formula  symmetry  case  theory  volume [A^3/atom]
Sb2 V3  R-3m, #166  under biaxial strain of +2% in the (0001) plane  r2SCAN  18.3